First-principles data

Q: What does HISS give for rhombohedral InGa5B2Sb8 (R3m) (-2% [11-20] uniaxial strain)?
A: The computed band gap is 0.0 eV.

Q: What does HISS give for hexagonal Zr5Zn (P-62m) ([1-100], [11-20] shear strain component = +1.5%)?
A: The computed band gap is 0.0 eV.

Q: What does r²SCAN+rVV10 give for monoclinic TeS2 (C2)?
A: The computed band gap is 1.3 eV.

Task: estimate the HSE12 result for monoclinic Ti6Ga2BC (C2/m).
Answer: computed band gap 0.0 eV

Task: estimate the DFT (LDA) result for orthorhombic NbVO5 (Ama2).
Answer: computed band gap 2.0 eV

Task: estimate the DFT (r2SCAN) result for monoclinic In2SSe2 (Cm).
Answer: computed band gap 1.2 eV

Task: estimate the hybrid DFT (HSE06) result for orthorhombic Mg2HgZnTe2Se2 (Pmm2).
Answer: computed band gap 1.8 eV

Q: What does hybrid DFT (HSE06) give for FrKI2 (R-3m)?
A: The computed band gap is 4.6 eV.

Q: What does hybrid DFT (HSE06) give for trigonal Zr2PdNi3Al2 (P3m1)?
A: The computed band gap is 0.0 eV.

Task: estimate the DFT (LDA) result for body-centered cubic V (-0.75% [111] uniaxial strain).
Answer: computed band gap 0.0 eV
Experiment gives unstrained V (Im-3m) a band gap of 0 eV (a metal, no gap).

Q: What does hybrid DFT (HSE06) give for orthorhombic La3Y3MgIn2Al3 (Imm2)?
A: The computed band gap is 0.0 eV.

Task: estimate the N12 result for trigonal Ga6N5As (P31m).
Answer: computed band gap 1.2 eV